{"formula": "monoclinic hafnium oxide", "case": "Sc_Hf–V_O pair, charge 0, spin 1/2, on the O site with 3 Hf at a mean 2.08 Å, about C1 symmetry, nucleus: Sc with 6 O at 2.05 to 2.23 Å, part of the defect, 4.1 Å from the atom with the most spin", "xc": "DD-PBE0 on HSE06 geometries", "remark": "transition-metal guests' couplings missed their lab check", "⁴⁵Sc isotropic hfc constant [MHz]": 51.8, "axial anisotropic part b of the scandium-45 hyperfine tensor (A∥ = a + 2b) [MHz]": 8.92}